Computed values

hybrid DFT (HSE06) run on ordered Mg0.5Cd0.5Se (space group P-4m2, #115) finished: K0 = 50 GPa
hybrid DFT (HSE06) run on ordered Ta0.125Nb0.875 (space group Immm, #71), keeping the TaMo7 lattice finished: theoretical band gap = 0.00 eV
MS0 run on CrSnO2 (space group P63/mmc, #194), AFM ↑↓↑↓ finished: largest local spin magnetic moment μ_spin = 2.864 Bohr magnetons, ΔE relative to the FM-initialised state = 1.384 meV per Cr atom
PET-OMAD-S (machine-learned potential) run on ordered YAl1.5In0.5N3 (space group P1, #1) (remark: without LO-TO splitting) finished: highest optical phonon frequency at Γ = 667 cm⁻¹